Computed values

Crystal & Space group & Case & Theory & Result \\
\hline
tetragonal La$_2$Bi(101) surface & I4/mmm, No. 139 & top layer Bi, then La & r2SCAN+rVV10 & workfunction 3.36 eV \\
monoclinic U$_2$Mo$_3$Si$_4$(001) surface & P2$_1$/c, No. 14 & top layer half a plane of Mo, then 2 Si, U, Mo, U, 2 Si, 2 Mo and 2 Si & DFT-r2SCAN & local magnetic moment of the topmost U atoms 2.32 μ_B; local magnetic moment of the topmost Mo atoms 0.20 μ_B \\